Calculated properties

hexagonal dihafnium sulfide (0001)/orthorhombic SrCaSn(001) was studied in r2SCAN+rVV10 (remark: this method failed a lab check: work of separation), where its work of separation equals 1.79 J/m².
Within r2SCAN+rVV10, I41/a SrWO4(101) on R-3c Al2O3(01-12) is found to have a work of separation of 0.939 J/m², a minimum interfacial distance of 1.88 Å and an interface dipole of -1.99 eV.
Within r2SCAN+rVV10, cubic zirconium nitride (100)/pyrochlore gadolinium titanate (100) (remark: this method failed a lab check: work of separation) is found to have a work of separation of 1.43 J/m².
ferroelectric orthorhombic zirconia(100)/orthorhombic bismuth vanadate (010) was studied in r2SCAN+rVV10, where its work of separation equals 1.88 J/m², its minimum interfacial distance equals 2.30 Å and its interface dipole equals 0.0194 eV.
Within r2SCAN+rVV10, zinc-blende aluminum antimonide (110)/cubic cesium fluoride (110), lattice match 3 is found to have a work of separation of 0.899 J/m², a minimum interfacial distance of 1.80 Å and an interface dipole of 4.69 eV.
hexagonal nickel nitride (10-11)/cubic copper(I) iodide (110) was studied in r2SCAN+rVV10 (remark: this method failed a lab check: work of separation), where its work of separation equals 1.65 J/m².
Within r2SCAN+rVV10, cubic Co₂MnSi(111)/fluorite calcium fluoride (111) (remark: this method failed a lab check: work of separation) is found to have a work of separation of 1.10 J/m².
Within r2SCAN+rVV10, cubic potassium manganese fluoride (111)/4H silicon carbide (10-10) is found to have a work of separation of 2.06 J/m², a minimum interfacial distance of 1.62 Å and an interface dipole of -0.742 eV.